Calculated properties

W3GeSi5 (Cm), +3.6% biaxial strain in the (001) plane, other dimensions held; PBEsol; mean nearest-neighbour (NN) spacing: 2.645 Å; minimum distance from Si to its nearest neighbors: 2.630 Å; longest Si bond length in the first coordination shell: 2.766 Å
alpha-silicon nitride (P31c, no. 159), +3% biaxial strain in (0001), no Poisson relaxation; PBE; mean nearest-neighbour (NN) spacing: 1.769 Å; minimum distance from N to its nearest neighbors: 1.761 Å; longest N bond length in the first coordination shell: 1.794 Å
GaAl₂PAs₂ (P3m1, no. 156), [0001] axis strained by +1%, remaining dimensions unchanged; PBEsol; mean nearest-neighbour (NN) spacing: 2.420 Å; minimum distance from Al to its nearest neighbors: 2.389 Å; longest Al bond length in the first coordination shell: 2.474 Å
ordered Mg₀.₅Cd₀.₅Al₂O₄ (F4̄3m, no. 216), same cell size and shape as MgZnAl₄O₈; PBEsol; mean nearest-neighbour (NN) spacing: 1.909 Å; mean distance between the cadmium site and the 4 closest atoms: 2.029 Å
SnTiSe₄ (P3̄m1, no. 164), same cell size and shape as SnGeSe₄; r2SCAN+D3(BJ); mean nearest-neighbour (NN) spacing: 2.636 Å; mean distance between the titanium site and the 6 closest atoms: 2.589 Å
AuBiSSe (R3m, no. 160); PBE+D3(BJ); mean nearest-neighbour (NN) spacing: 2.633 Å; mean distance between the bismuth site and the 7 closest atoms: 3.095 Å
scandium tantalate (I4̄m2, no. 119), [100] axis strained by +3%, remaining dimensions unchanged; r²SCAN; mean nearest-neighbour (NN) spacing: 2.002 Å; minimum distance from Ta to its nearest neighbors: 1.958 Å; longest Ta bond length in the first coordination shell: 2.048 Å
InNaO (P4/mmm, no. 123), +2.25% biaxial strain in (110), no Poisson relaxation; PBEsol; mean nearest-neighbour (NN) spacing: 2.304 Å; minimum distance from Na to its nearest neighbors: 2.367 Å; longest Na bond length in the first coordination shell: 2.420 Å
InGaAlAs3 (Imm2), -1.5% uniaxial strain along [010], other dimensions held; PBE; mean nearest-neighbour (NN) spacing: 2.513 Å; minimum distance from In to its nearest neighbors: 2.622 Å; longest In bond length in the first coordination shell: 2.634 Å
lanthanum dihydride (Fm3̄m, no. 225), same cell size and shape as LuH₂; r²SCAN; mean nearest-neighbour (NN) spacing: 2.162 Å; mean distance between the lanthanum site and the 8 closest atoms: 2.162 Å
Y₃Si₆N₁₁ (P4bm, no. 100), -2.25% biaxial strain in (110), no Poisson relaxation; PBEsol; mean nearest-neighbour (NN) spacing: 1.799 Å; minimum distance from Si to its nearest neighbors: 1.650 Å; longest Si bond length in the first coordination shell: 1.736 Å
NbMoS4, sheet, +1% biaxial strain in its plane; PBE; mean nearest-neighbour (NN) spacing: 2.438 Å; vertical distance between the top and bottom atoms: 3.104 Å; minimum distance from Nb to its nearest neighbors: 2.464 Å; longest Nb bond length in the first coordination shell: 2.488 Å